compound	system	method	remark	barrier height from the molecule's lowest-energy configuration adjacent to the bond [eV]
amorphous-phase Zn2SiO4	reaction Si-O + H2O → Si-OH + H-O of one molecule with one Si-O bond, for cleavage of one typical Si–O bond of length 1.65 Å, Si center bound to 4 O, departing O bound to 1 Si and 2 Zn, angles at O of 117° and 134° to the bond	PBE0-D3(BJ) on r2SCAN+rVV10 geometries	barely checked against measurements; a learned potential made the glass; other bonds change too; probably about 0.2 eV too low, to judge by coupled cluster on molecules; the search is unsure in glasses with a metal; the highest of 2 saddles; includes the molecule's move from another atom, where it may react more easily	2.22